Computed values

NaBiMgS3 (space group P2_1/m, No. 11) by r2SCAN meta-GGA => electron effective mass along [010] 0.26 m0, effective electron mass at 17° to the ab-plane normal 0.30 m0, electron effective mass at 17° from the a axis 1.9 m0
β-GaO(OH) (space group Pmn2_1, No. 31) by r2SCAN meta-GGA => electron m* (∥ a) 0.30 m0, electron mass parallel to the c-axis 0.31 m0, electron effective mass along [010] 0.35 m0